First-principles data

O-vacancy defect near the interface of an amorphous SiO2 film on amorphous InGaZnO4 (model #2) (site in the amorphous InGaZnO4 film, 5.2 Å off interface 1, bonds to 1 gallium, 1 indium and 2 zinc) was studied in DFT-HSE06 (remark: one site in one model; shallow levels aren't counted; a nearby site is lower; a lower state of another sort isn't counted; a lower structure may be missing), where its thermodynamically stable charge state with E_F at the valence band maximum of amorphous InGaZnO4 equals 2 e and its stable charge q with the Fermi energy at the amorphous InGaZnO4 conduction-band edge equals 0.00 e.